AMSET (on r²SCAN's bands) run on BaTmCuS3 (Cmcm, #63), light: sun, lifetime: 1, gap: HSE06, bands: semilocal finished: electron mobility (μe) of the cell's absorber = 25.5 cm²/Vs, hole mobility (μh) of the cell's absorber = 11.8 cm²/Vs